DFT results

[LDA] dhcp Al: frequency of the lowest Γ-point optical mode (negative values denote imaginary frequencies) = 82.05 cm^-1
[r²SCAN] TlMgO6Cl in #149: B0 = 126 GPa